K₃BiCl₆ in P2₁/c | r2SCAN+rVV10 | per-atom electron population of the occupied K(3p) states: 6.0 | K 3p-band center vs. VBM (occupied states): -11.55 eV | per-atom electron population of the occupied Bi(6s) states: 2.0 | Bi 6s-band center vs. VBM (occupied states): -8.55 eV | per-atom electron population of the occupied Bi(6p) states: 1.8 | per-atom electron population of the occupied Cl(3p) states: 5.6
Mg₅Au in Cmcm | DFT-r2SCAN | E_form: -0.2 eV per atom
LaMgPt₄Al₂ in R3̄m | DFT-r2SCAN | per-atom electron population of the occupied Al(3p) states: 2.3 | centre of gravity of the occupied Al 3p states with respect to the Fermi energy: -3.94 eV
CaZn₃ in Cmcm | DFT-r2SCAN | small-sphere absorption in water over the 400–700 nm range: 16 μm²/μm³ | small-sphere absorption in water over the 700–1350 nm range: 4.9 μm²/μm³